Simulation summary

We ran r2SCAN+U on AlVO(BO3) (space group Pnma) and found that its V/N is 9.1 Å^3/atom. When WGa (space group Cmce, orthorhombic) is calculated with r²SCAN, the ΔHf is 0.03 eV/atom.